{"compound": "ordered Ba0.5Ca0.5NbO3", "space_group": "P4mm, #99", "system": "strontium incorporated on the calcium sublattice (SrCa), 1/4 substitution", "method": "DFT (PBE)", "density of states within about 0.4 eV of the Fermi energy [states/eV per atom]": 0.275}
{"compound": "Au5Sn", "space_group": "R32", "system": "neutral Au-on-Sn antisite, 24-atom cell", "method": "DFT (PBE)", "density of states within about 0.4 eV of the Fermi energy [states/eV per atom]": 0.299}